GaBNSb (P3m1, trigonal), external pressure of 4.5 GPa by rev-vdW-DF2 -> atomic volume 15 Å³/atom